Calculated properties

formula	system	functional	remark	offset of the solid's Fermi-referenced Hf 4f binding energy from the vacuum-referenced Hf 4f ionization energy of gaseous HfF4 [eV]
TiN(001)/monoclinic HfO2(010)/TiN(001) capacitor with excess oxygen (3.7 atoms/nm²)	Hf atom (bonded to 6 O at 1.99 to 2.21 Å; bonded to the added O; 3.1 Å into the monoclinic HfO2(010) from the electrode's outer plane) at interstitial O (1.7 Å into the monoclinic HfO2(010) from the electrode's outer plane) in a stack	PBEsol ΔSCF on r2SCAN geometries	atoms' shifts narrowly missed their lab check; one small model of the interface; includes a wider rearrangement of the stack; the oxide's binding energies are probably too high	-8.71